Computed values

Crystal & Space group & Case & Method & Remark & Result \\
\hline
indium gallium oxide (amorphous, 1 In per 2 Ga) & - & O atom (bonded to 3 Ga; to 1 In and 3 Ga without the defect; 3.55 Å from the defect) at an O vacancy (charge +2; the missing O was bonded to 1 In and 2 Ga; nearest metals Ga at 2.1 Å, Ga at 2.2 Å, In at 2.9 Å, In at 3.3 Å and Ga at 3.4 Å) & LAK on r²SCAN geometries & such values missed their lab check; a learned potential made the glass & C_Q(¹⁷O) 5.24 MHz \\
amorphous Zn2SiO4 & - & reaction Zn-O + CH3OH → Zn-OCH3 + H-O of one molecule with one Zn-O bond, at one 2.05 Å bond picked for a low transition state and for a low product, with the attacked Zn bonded to 4 O, and the leaving O to 1 Si and 2 Zn at angles of 121° and 122° to the bond, in the product & r²SCAN+rVV10 & a learned potential made the glass; other bonds change too & Bader charge on Zn at the site of attack 1.37 e; q_Bader(leaving O) -1.44 e; QTAIM charge of the molecule's O atom -1.20 e; Bader effective charge of the H atom that undergoes transfer 0.65 e \\
vdW bilayer of GaS with zero twist angle and AbbA BccB stacking & - & 8 GPa pressure applied perpendicular to the layers, first letter is the lowest site, anion sites in capitals & HSE06 on r²SCAN+rVV10 geometries & not checked against measurements & ⟨φ⟩_top − ⟨φ⟩_bottom (layer averages of the electrostatic potential at the atoms) -26.5 mV \\
initially bare Nb(110), after adsorbing 19.6 S per nm² & - & 0.92 nm² cell & r²SCAN+rVV10 & a rebuilt layer, which a real surface needn't reach; from a provisional projection & mean ICOHP before the modification step for the back bonds to niobium that remain intact, at a lifted surface niobium atom bonded to 4 of the added sulfur atoms -2.14 eV; bond-averaged ICOHP of the back bonds to Nb left intact by the modification (modified surface, outwardly displaced surface Nb bound to 4 added S) -0.97 eV \\
N vacancy with added OH near the interface of Al2O3 on GaN(0001) & - & interface 1 (Al2O3 on Ga-polar GaN(0001)), 1.5 Å into the GaN & hybrid DFT (HSE06) & one site in one model; the passivant doesn't stay bonded at the defect & net spin magnetic moment in charge state 0 0.00 Bohr magnetons \\
reaction Ir(EtCp)(cod)* + O* → Ir(cyclo[CCH2CH2CHCHCH2CH2CH])(EtCp)* + OH* on Ir(211) precovered with 7.7 O per nm² & - & 1.82 nm² cell, cod: 1,5-cyclooctadiene & RPBE//rev-vdW-DF2 & - & ΔE‡ from the separately adsorbed reactants 1.67 eV \\
hexagonal La2O3 & P-3m1 & F on O's site next to Sr on La's site, charge +1, spin 1/2, on the O site with 6 La at a mean 2.73 Å, about C1 symmetry, nucleus: La with 7 O at 2.31 to 2.81 Å, 2.81 Å from the atom with the most spin & PBEsol on HSE06 geometries & a lower, rearranged state exists & net unpaired spin inside the atomic Voronoi polyhedron -0.002 electrons \\
single Sb adatom at a close-packed step of fcc Co(100) & - & - & RPBE & the same calculation in r2SCAN+rVV10 missed its lab check on barriers & hop barrier on the terrace at the top of the step 0.582 eV; migration barrier along the step bottom, by hopping 0.304 eV; energy barrier for an adatom at the upper step edge to hop down to the lower terrace 0.909 eV; Ehrlich–Schwoebel barrier for hopping (step-descent saddle energy minus terrace saddle energy) 0.325 eV; step-edge exchange barrier for downward transport, referenced to the adatom at the upper edge 0.916 eV; ES barrier for descent by exchange, E_saddle(step) − E_saddle(terrace) 0.333 eV \\
HfZrO4 & Pc & Y on Hf's site next to Y on Zr's site, polar orthorhombic phase, Hf and Zr in alternate (001) planes, charge -1, spin 1/2, about C1 symmetry, nucleus: Y with 7 O at 2.20 to 2.34 Å, part of the defect, 3.9 Å from the atom with the most spin & PBEsol on HSE06 geometries & this charge is never the stable one & net unpaired spin inside the atomic Voronoi polyhedron 0.000 electrons \\
reactant complex of the gas-phase reaction Hf(CH3O)(MeCp)2(CH3) + cyclo[OSiH2OSiH2OSiH2] → Hf(OSiH2OSiH2OSiH2OCH3)(MeCp)2(CH3) & - & singlet; second reactant: a molecular model of a siloxane ring of three Si; surface modeled: silica & PW6B95-D3(BJ)//ωB97X-D3(BJ) & not checked against measurements & ΔH_298 with respect to the isolated reactants -35.6 kJ mol⁻¹ \\
uncovered (111) face of copper & - & C atom (in a molecule with no bond to the surface; bonded to 2 H, N and C; one of 3 alike) of intact adsorbed NEt3, adsorbate coverage of 1.14 per nm² & r²SCAN+rVV10 & - & d_min(C–H) 1.09 angstrom; d_max(C–H) 1.14 angstrom; interatomic distance between bonded C and N atoms 1.45 angstrom; carbon–carbon bond length 1.51 angstrom; z − z(top heavy atom of the adsorbate-free surface) 3.2 angstrom \\
pristine bixbyite-type Y2O3(111) & - & Br atom (bonded to 3 Y of the surface) of reacted HBr (split into Br (on Y) and H (on O)), adsorbate coverage of 0.52 per nm² & HSE06 ΔSCF on r²SCAN+rVV10 geometries & not checked against measurements; other products may be lower & EB(Br 3d5/2) − EB(Br 3d5/2, Br bonded to H in HBr gas) -3.62 eV \\
uncovered (111) face of platinum & - & Cl atom (bonded to Hf) of intact adsorbed HfCl4, adsorbate coverage of 0.94 per nm² & r²SCAN on r²SCAN+rVV10 geometries & - & ground-state Bader charge of Cl -0.59 e \\
rhodium silicide & No. 62 & vacancy-mediated Re diffusion, Rh-site species + V_Rh pair, cell setting with b < a < c & PBEsol on r²SCAN geometries & the same calculation in r2SCAN missed its lab check & diffusion activation energy at constant vacancy concentration 2.77 eV \\
OsAl & Pm-3m & free-standing 0.64 nm thick (110) film, 3 atomic layers & DFT (r2SCAN) & not checked against measurements & excess energy with respect to bulk at 0 K 0.694 eV atom⁻¹; energy relative to bulk, normalised to the nominal surface area (T = 0 K) 2.62 J/m² \\
reaction Rh(acac)(CO)* → Rh(acac)* + CO* on Rh(100) & - & acac: acetylacetonate & r²SCAN+rVV10//rev-vdW-DF2 & the same calculation in rev-vdW-DF2 missed its lab check & activation barrier relative to the adsorbed reactant 0.44 eV \\
amorphous indium gallium zinc oxide with an atomic ratio of In:Ga:Zn = 1:3:2 & - & Zn atom (bonded to 4 O; to 5 O without the defect; 2.50 Å from the defect) at an O vacancy (charge 0; the missing O was bonded to 1 In, 1 Ga and 2 Zn; nearest metals In at 1.5 Å, Zn at 1.8 Å, Ga at 2.0 Å, Zn at 2.5 Å and Ga at 3.6 Å) & LAK on r²SCAN geometries & such values missed their lab check; a learned potential made the glass & ⁶⁷Zn C_Q 20.4 MHz \\
trivalent germanium center back-bonded to three silicon atoms near the SiO2/Si0.75Ge0.25(001) interface (relaxed Si0.75Ge0.25) & - & 0.5 Å into the Si0.75Ge0.25 from interface 2, total charge 0, reaction: Ge• + H2O → Ge-OH + H & HISS & one path at one site in one model; the released atom ends up bonded, not free; not checked against measurements & forward activation energy 2.08 eV \\
gaseous Co(vtms)(CO)(NO)⁻ & - & doublet, anion of: carbonyl(nitrosyl)(vinyltrimethylsilane)cobalt & ωB97X-D3(BJ) & - & vibrational zero-point energy 4.598 eV \\
reaction AlCpCl* → AlCl* + (Cp)* on Al/Cu-terminated η2-CuAl(001) (axes b < c < a) & - & - & r²SCAN+rVV10//rev-vdW-DF2 & this method puts whole depositions too far uphill & reaction energy relative to isolated adsorbed species, without coadsorbate interactions -0.08 eV \\
baddeleyite-type hafnium oxide & - & (Ta_Hf + Sc_Hf) complex, charge -1, spin 1/2, about C1 symmetry, nucleus: Hf with 7 O at 2.05 to 2.25 Å, 3.44 Å from the atom with the most spin & DD-PBE0 on HSE06 geometries & hardly checked against measurements for such a metal; the isotropic part lacks core polarization & isotropic component of the ¹⁷⁷Hf hyperfine tensor 13.0 MHz; axial part (A∥ − A_iso)/2 of the ¹⁷⁷Hf hyperfine tensor 0.30 MHz \\
Al-terminated NiAl(100) with one Ni atom 4.3 Å below the surface replaced by Ag & - & - & r²SCAN+rVV10 on rescaled rev-vdW-DF2 geometries & the same calculation in rev-vdW-DF2 missed its lab check on pure metals; the clean slab may be magnetic; run without spin, though it may be magnetic & Ag_Ni defect formation energy (μ_Ag from solid Ag, μ_Ni from ferromagnetic bulk Ni) 1.86 eV \\
silicon & - & (Te_Si + B_Si) complex, charge 0, spin 1/2, about Cs symmetry, nucleus: Si with 4 Si at 2.36 Å, 8.13 Å from the atom with the most spin & hybrid DFT (HSE06) & the cell is far too small for this state; sensitive to the k-mesh & net unpaired spin inside the atomic Voronoi polyhedron 0.005 electrons; s-orbital spin population in the atom's PAW sphere 0.002 electrons; p-projected spin magnetization within the atom's PAW sphere 0.001 electrons \\
beta-silicon carbide & - & point defect Rh_Si, spin magnetic moments of 1 and 2 μB in charge states 0 and -1, respectively & HSE06 + one-dimensional multiphonon theory & the carrier changes its orbital on the way; such values missed their lab check badly, and real capture can be far faster & electron-capture cross section of the 0 charge state at 300 K, direct multiphonon process 2.3e-15 cm²; electron-capture cross section of the 0 charge state at 150 K, direct multiphonon process 3.1e-15 cm²; electron-capture cross section of the 0 charge state at 450 K, direct multiphonon process 2e-15 cm²; electron capture coefficient Cn at 300 K by direct multiphonon capture, initial charge state 0 4.8e-08 cm³/s; local Arrhenius activation energy of the electron-capture cross-section σn at about 300 K, trap charge 0 before capture -0.01 eV \\
freestanding anatase-phase (I41/amd) TiO2 nanosheet with (101) faces and 6 cation layers & - & 2×1 cell, bare, 1 Ce_Ti per 39 Å² cell, dopants in the middle layers & r²SCAN on r²SCAN+rVV10 geometries & not checked against measurements & solution energy (taking up fluorite CeO2 and giving off rutile TiO2) 2.063 eV per Ce; magnitude of the change in the vacuum-level step ΔE_vac due to doping 0.03 eV \\
α-cristobalite SiO2(101) with 4.9 single silanols per nm² & - & band of the O-H stretch of weakly hydrogen-bonded OH bonded to Si (3 modes per cell) at the reacting site after the step O-MoCl4* + BEt3 → O-MoEtCl3* + BEt2Cl (earlier: MoCl5 binds at O-H and loses Cl as HCl), 1.6 nm² cell & DFT (PBEsol) & not checked against measurements; the product may have lower forms & absolute IR intensity A per cell (E-field perpendicular to the surface) 270 km/mol \\
uncovered (111) face of aluminum & - & O atom (bonded to H and C, and to Al of the surface) of intact adsorbed HCOOH, adsorbate coverage of 0.91 per nm² & r²SCAN on r²SCAN+rVV10 geometries & - & ground-state Bader charge of O -1.28 e; Bader charge on O in the core-hole state, including the charge of the hole -0.85 e; change in adsorbate Bader electron population from the ground state to the core-hole state (overestimates electron transfer) 0.45 \\
hydroxyl-terminated beta-Ga2O3 (010) surface carrying 5.8 OH/nm² at terminal sites and 5.8 OH/nm² at bridging sites & - & S atom (in SH; bonded to H, and to Ga of the surface; accepting an H bond from O) of the adsorbed product of the step OH* + H2S → SH* + H2O, adsorbate coverage of 0.73 per nm² & r²SCAN ΔSCF on r²SCAN+rVV10 geometries & not checked against measurements; the product may have lower forms & S 2p3/2 binding energy shift relative to S bonded to 2 H in gas-phase H2S -2.94 eV; S 2p3/2 CLS in the initial-state approximation, relative to S bonded to 2 H in an isolated H2S molecule -0.62 eV; final-state component ΔE_final of the S 2p3/2 shift from S bonded to 2 H in H2S gas -2.32 eV \\
pristine AlN(10-10) & - & etch step CH2F2(g) → CH2 (on 1 N) + 2 F (each on 1 Al), with the surface's Al-N formed, and Al-N parted (CH2F2 breaking its C-F bond), cell area 0.93 nm² & HSE06-D3(BJ)//r²SCAN+rVV10 & not checked against measurements; crowded by its periodic images & activation energy from the adsorbed state 1.06 eV; TS energy relative to isolated reactants 0.19 eV; reverse barrier 5.67 eV \\
gallium zinc oxide (amorphous, 5 Ga per 1 Zn) & - & O atom (bonded to 2 Ga and 2 Zn at 1.88 to 2.13 Å), quenched, defect-free, sample ID 4 & r²SCAN with semicore states & such values missed their lab check; a learned potential made the glass; the sign means little, as η is near 1 & C_Q(¹⁷O) 2.03 MHz \\
tantalum nitride & No. 187 & freestanding (0001) thin film (t = 1.3 nm), thickness 9 atomic layers, two Ta-terminated surfaces, plus an ordered top-side F adlayer, areal density 6.7 at./nm², T = 300 K, I ∥ [11-20] & PBEsol on rescaled r²SCAN geometries & not checked against measurements; a slightly lower magnetic state may exist; for the clean film: functionals differ widely on its moments & fraction of the adsorbate-free film's ballistic conductance along the same lattice direction 0.616 \\
indium zinc oxide (amorphous, 2 In per 1 Zn) & - & In atom (bonded to 6 O; 2.95 Å from the defect) at interstitial H (charge -1; as a hydroxyl; nearest metals In at 2.2 Å, In at 2.5 Å, Zn at 2.5 Å, In at 2.9 Å and Zn at 3.2 Å) & HSE06 on r²SCAN geometries & such values missed their lab check, which had only other elements; a learned potential made the glass; it may ionize in a larger cell; metals trap two of the electrons, and in HSE06 such forms are almost never as stable as charge +1 & ¹¹⁵In NMR quadrupolar coupling parameter C_Q -231 MHz \\